Simulation summary

With PBEsol, we obtain for a slab cut parallel to the (110) plane of Y3Pt2Ni (approx. thickness: 12 Å, orientation: {110} (parent cubic basis), substitution: Co for outermost Pt) a density of states N(E) averaged over approximately E_F ± 0.2 eV of 0.783 states/eV per atom.
Calculations on ScMoC2 (space group P63/mmc) with HSE06 yield a density of states N(E) averaged over approximately E_F ± 0.2 eV of 0.569 states/eV per atom.
With PBEsol, we obtain for ZrCu2Ga (space group P63/mmc) a density of states N(E) averaged over approximately E_F ± 0.2 eV of 0.435 states/eV per atom, an arithmetic mean of the Voigt and Reuss shear moduli of 65.65 GPa, an aggregate Young's modulus Y (VRH) of 171.0 GPa, an elastic tensor component C11 of 232.9 GPa, an elastic tensor component C12 of 109.1 GPa and an elastic tensor component C13 of 94.24 GPa.
With HSE03, we obtain for the Pd2Bi (110) surface (space group Cmc2_1) (thickness t = 10.1 Å) a density of states N(E) averaged over approximately E_F ± 0.2 eV of 0.455 states/eV per atom.
With optB86b-vdW, we obtain for the Cr5Al (010) surface (space group Cmmm) (thickness t = 12.1 Å) (remark: doubtful) a density of states N(E) averaged over approximately E_F ± 0.2 eV of 0.745 states/eV per atom, a spin polarisation in the vicinity of the Fermi level of -5.70 % and a max. atomic spin moment m_s of 2.356 Bohr magnetons.
Calculations on the Sc2ZrO (100) surface (space group Cmmm) (thickness t = 9.5 Å) with HSE06 yield a density of states N(E) averaged over approximately E_F ± 0.2 eV of 0.687 states/eV per atom.
Calculations on the Zr4NbC4 (001) surface (space group I4/m) (thickness t = 7.0 Å) with r²SCAN yield a density of states N(E) averaged over approximately E_F ± 0.2 eV of 0.377 states/eV per atom.
With r²SCAN, we obtain for the Ti3NbC2N2 (11-20) surface (space group R3m) (thickness t = 6.1 Å) a density of states N(E) averaged over approximately E_F ± 0.2 eV of 0.464 states/eV per atom.
With OFR2, we obtain for the Ti2CuH2 (100) surface (space group I4/mmm) (thickness t = 7.8 Å) a density of states N(E) averaged over approximately E_F ± 0.2 eV of 0.658 states/eV per atom.
With HSE06, we obtain for the (11-20) surface of La2CoSi (space group R3m) (4.0 Å film) a density of states N(E) averaged over approximately E_F ± 0.2 eV of 0.536 states/eV per atom.
With r²SCAN, we obtain for the (001) facet of plutonium monoantimonide (PuSb) (space group Fm-3m) (thickness t = 12.3 Å) a density of states N(E) averaged over approximately E_F ± 0.2 eV of 1.390 states/eV per atom, a spin polarisation in the vicinity of the Fermi level of 96.80 % and a max. atomic spin moment m_s of 5.115 Bohr magnetons.
With r²SCAN+SOC, we obtain for the (10-10) surface of SrLa2Cu6 (space group P6/mmm) (19.1 Å film) a density of states N(E) averaged over approximately E_F ± 0.2 eV of 0.690 states/eV per atom.
Calculations on the (10-10) surface of Hf2Zr7 (space group P-62m) (7.5 Å film) with r²SCAN yield a density of states N(E) averaged over approximately E_F ± 0.2 eV of 1.535 states/eV per atom.
Calculations on Au2SnSb (space group R3m) with vdW-DF-cx yield a density of states N(E) averaged over approximately E_F ± 0.2 eV of 0.435 states/eV per atom and a mean carrier speed at the Fermi energy of 9.670 10⁵ m/s.
With optPBE-vdW, we obtain for the Cd5HgO6 (010) surface (space group C2/m) (thickness t = 15.0 Å) a density of states N(E) averaged over approximately E_F ± 0.2 eV of 0.165 states/eV per atom.
Calculations on the MgNiSn2 (100) surface (space group Cmmm) (thickness t = 6.9 Å) with r²SCAN (remark: doubtful) yield a density of states N(E) averaged over approximately E_F ± 0.2 eV of 0.617 states/eV per atom.
Calculations on an atomically thin sheet of silver(II) triflate (AgC2S2O6F6) (space group P-1) (1 ML) with LDA yield a density of states N(E) averaged over approximately E_F ± 0.2 eV of 0.129 states/eV per atom.
Calculations on a slab cut parallel to the (0001) plane of RuIr2Co2 (film thickness ~10 Å, plane indexed on the ordered lattice) with BEEF-vdW yield a density of states N(E) averaged over approximately E_F ± 0.2 eV of 1.534 states/eV per atom, a spin polarisation in the vicinity of the Fermi level of -16.59 % and a max. atomic spin moment m_s of 1.609 Bohr magnetons.
With LDA, we obtain for an atomically thin sheet of cobalt(II) telluride (CoTe) (space group P4/nmm) (2 layers thick) a density of states N(E) averaged over approximately E_F ± 0.2 eV of 1.014 states/eV per atom.
With r²SCAN, we obtain for the Hf5In2 (100) surface (space group C2/m) (thickness t = 12.6 Å) a density of states N(E) averaged over approximately E_F ± 0.2 eV of 0.968 states/eV per atom.
Calculations on the pyrite-type lithium superoxide (001) surface (thickness t = 4.8 Å) with HISS yield a density of states N(E) averaged over approximately E_F ± 0.2 eV of 0.266 states/eV per atom.
With r²SCAN, we obtain for the (100) surface of Cu5GaAl2 (space group I4/mmm) (8.4 Å film) a density of states N(E) averaged over approximately E_F ± 0.2 eV of 0.293 states/eV per atom.
With r²SCAN+SOC, we obtain for the LuPb2 (100) surface (space group I4/mmm) (thickness t = 5.8 Å) a density of states N(E) averaged over approximately E_F ± 0.2 eV of 0.834 states/eV per atom.
With HSE12s, we obtain for the (010) surface of Y3Si (space group Pnma) (13.6 Å film) a density of states N(E) averaged over approximately E_F ± 0.2 eV of 0.877 states/eV per atom.
Calculations on the PdIn (100) surface (space group C2/m) (thickness t = 17.7 Å) with r²SCAN yield a density of states N(E) averaged over approximately E_F ± 0.2 eV of 0.432 states/eV per atom.
With r²SCAN, we obtain for YScTe (space group P4/nmm) a density of states N(E) averaged over approximately E_F ± 0.2 eV of 0.880 states/eV per atom.
With LDA, we obtain for a (110) film of MgSc3Ir2 (about 9 Å thick (on the ordered crystal's own axes), with Pt for the outermost Ir) (remark: doubtful) a density of states N(E) averaged over approximately E_F ± 0.2 eV of 0.705 states/eV per atom.
Calculations on PdBr3 (space group C2/m) with TASK yield a density of states N(E) averaged over approximately E_F ± 0.2 eV of 0.980 states/eV per atom.
With PBEsol, we obtain for the (001) surface of V2Pd3 (space group Cmcm) (8.7 Å film) a density of states N(E) averaged over approximately E_F ± 0.2 eV of 1.231 states/eV per atom.
Calculations on the Pt3GeBi5 (10-10) surface (space group P31m) (thickness t = 17.1 Å) with HSE06 (remark: doubtful) yield a density of states N(E) averaged over approximately E_F ± 0.2 eV of 0.309 states/eV per atom.
With r²SCAN+SOC, we obtain for the Sc3Zn2In (110) surface (space group P4/mmm) (thickness t = 11.7 Å) a density of states N(E) averaged over approximately E_F ± 0.2 eV of 0.871 states/eV per atom.
With PBEsol, we obtain for the (10-10) surface of HfPdAs (space group P-62m) (5.7 Å film) a density of states N(E) averaged over approximately E_F ± 0.2 eV of 0.854 states/eV per atom.